DFT results

a-In-Ga-Sn-Si-O (cation ratio In:Ga:Sn:Si = 44:28:15:13) by r2SCAN with HSE06's shift (remark: a learned potential made the glass) → n (λ = 633 nm) 1.949
a-In-Zn-Hf-Sn-O (cation ratio In:Zn:Hf:Sn = 46:30:18:6) by r2SCAN with HSE06's shift (remark: a learned potential made the glass) → n (λ = 633 nm) 2.066
a-Sn-Ga-Zn-O (cation ratio Sn:Ga:Zn = 75:20:5) by r2SCAN with HSE06's shift (remark: a learned potential made the glass) → n (λ = 633 nm) 2.063
amorphous Zn64In17W14Sn5 oxide by r2SCAN with HSE06's shift (remark: a learned potential made the glass) → n (λ = 633 nm) 1.932
amorphous Si83La10Al7 oxynitride with 62% N by r2SCAN with HSE06's shift (remark: a learned potential made the glass) → n (λ = 633 nm) 1.911
a-In-Al-Zn-O (cation ratio In:Al:Zn = 56:24:20) by r2SCAN with HSE06's shift (remark: a learned potential made the glass) → n (λ = 633 nm) 1.997
a-Sn-In-Zr-O (cation ratio Sn:In:Zr = 70:16:14) by r2SCAN with HSE06's shift (remark: a learned potential made the glass) → n (λ = 633 nm) 2.075
a-Si20.8Al15.5La4.5O35N24.3 by r2SCAN with HSE06's shift (remark: a learned potential made the glass) → n (λ = 633 nm) 1.872
a-In-Ga-Zn-Hf-O (cation ratio In:Ga:Zn:Hf = 57:21:13:9) by r2SCAN with HSE06's shift (remark: a learned potential made the glass) → n (λ = 633 nm) 2.060
a-SiB0.081C0.371N0.161 (2.486 g/cc) by r2SCAN with HSE06's shift (remark: a learned potential made the glass; this method failed a lab check: refractive index) → n (λ = 633 nm) 3.376
a-ITZO (Zn:Sn:In = 63:26:11) by r2SCAN with HSE06's shift (remark: a learned potential made the glass) → n (λ = 633 nm) 2.093
amorphous Ga63Zn37 oxide by r2SCAN with HSE06's shift (remark: a learned potential made the glass) → n (λ = 633 nm) 1.914
a-In-Sn-Ge-Zn-O (cation ratio In:Sn:Ge:Zn = 40:29:19:12) by r2SCAN with HSE06's shift (remark: a learned potential made the glass) → n (λ = 633 nm) 2.026
amorphous Hf/Ga-doped In2O3 (16 cation % Hf and 7 cation % Ga) by r2SCAN with HSE06's shift (remark: a learned potential made the glass) → n (λ = 633 nm) 2.082
a-In-Zn-Ga-Si-O (cation ratio In:Zn:Ga:Si = 33:33:20:14) by r2SCAN with HSE06's shift (remark: a learned potential made the glass) → n (λ = 633 nm) 1.944
a-Si0.812N0.188:H (31 at.% H, 2.014 g/cc) by r2SCAN with HSE06's shift (remark: a learned potential made the glass; this method failed a lab check: refractive index) → n (λ = 633 nm) 3.025